InBiSe2Te (space group #160), atomically thin sheet, 3 layers thick by HSE06 -> calculated direct gap Eg,dir 0.723 eV